When the reaction CH2CHC* → CHCHC* + H* on Mo/N-terminated β-Mo2N(001) is calculated with harmonic transition-state theory on RPBE//rev-vdW-DF2, the log10 of the backward rate constant in s⁻¹ (300 °C, per site at unit coverages) is 6.1.
We ran rev-vdW-DF2//r²SCAN+rVV10 on SiF4 adsorbed on bare amorphous InGaZnO4 (coverage 0.86 per nm², intact) (remark: not checked against measurements; one small patch, and a learned potential made the glass) and found that its adsorption energy (negative if bound) is -1.41 eV.
When AlMe2Cl on the clean (111) surface of platinum (non-dissociative adsorption, θ = 0.94 nm⁻²) is calculated with r²SCAN+rVV10 (remark: partly dissociated, with a bond stretched by over 18%), the net Bader charge on the adsorbate is 1.22 e and the work function change on adsorption is -0.50 eV.
When a C atom (bonded to H, N and C) of intact adsorbed pyrrole on dried non-crystalline SiO2 with strained, surface-exposed Si and free OH at an areal density of 1.4 nm⁻² (θ = 0.69 nm⁻²) is calculated with r²SCAN ΔSCF on r²SCAN+rVV10 geometries (remark: not checked against measurements; one small patch, and a learned potential made the glass; the surface is metastable, as it has a lower form), the initial-state part of the C 1s shift (relative to C bonded to H, N and C in gaseous pyrrole) is 2.87 eV.
When gaseous SnMe3(OPh) (name: trimethyl(phenoxo)tin) is calculated with B2GP-PLYP-D3(BJ)//ωB97X-D3(BJ) (remark: not checked against measurements), the vertical ionization energy is 7.80 eV, the adiabatic ionization energy is 7.41 eV, the adiabatic electron affinity is 0.10 eV and the anion vertical detachment energy is 1.93 eV.
We ran HSE06 hybrid DFT on substitutional copper on the indium site in bixbyite indium(III) oxide (most stable geometry for each charge state) (remark: not checked against measurements) and found that its relaxation volume (charge 0) is -8.5 Å³.
We ran PBEsol + Boltzmann transport on the strontium silver silicide SrAg2Si2 (space group I4/mmm, No. 139) (remark: the same calculation in r2SCAN missed its lab check) and found that its phonon-limited resistivity at 295 K (along a) is 10.8 μΩ cm, its phonon-limited resistivity at 295 K (along c) is 7.06 μΩ cm and its phonon-limited resistivity at 295 K (averaged over directions) is 9.17 μΩ cm.
When a surface Ni atom (bonded to 5 Si, and to Si of the adsorbate; 1.4 Å below the adsorbate-free surface's top heavy atom) beside reacted SiH2 (split into SiH (on Ni and Si) and H (on Ni)) on bare NiSi (010) substrate (Pnma axes, b < a, c) (θ = 0.89 nm⁻²) is calculated with r²SCAN+rVV10 (remark: the thin slab distorts; the surface is metastable, as it has a lower form; other products may be lower), the shortest bond length Ni-Si is 2.29 Å, the longest bond length Ni-Si is 2.44 Å and the bond length Ni-Si (to the adsorbate) is 2.41 Å.